Computed values

| formula | functional | result |
|---|---|---|
| homogeneous gas reaction Nb(CH$_3$)$_3$Cl$_2$ + SiCl$_2$ → Nb(SiCl$_2$CH$_3$)(CH$_3$)$_2$Cl$_2$ (bond insertion) | ωB97X-D3(BJ) | Nb-C distance (reacting bond in the first reactant) 2.13 Å; Nb-C Mayer bond order (reacting bond in the first reactant) 1.13; Hirshfeld charge on the Nb in the first reactant 0.79 e |
| the gas-phase silylation Nb(CH3)3Cl2 + Si2H6 → Nb(SiH3)(CH3)2Cl2 + SiH3CH3 | ωB97X-D3(BJ) | Nb-C distance (reacting bond in the first reactant) 2.13 Å; Nb-C Mayer bond order (reacting bond in the first reactant) 1.13; Hirshfeld charge on the Nb in the first reactant 0.79 e; Si-Si distance (reacting bond in the second reactant) 2.33 Å; Si-Si Mayer bond order (reacting bond in the second reactant) 0.95; Hirshfeld charge on the Si at the reaction site in the second reactant 0.2 e |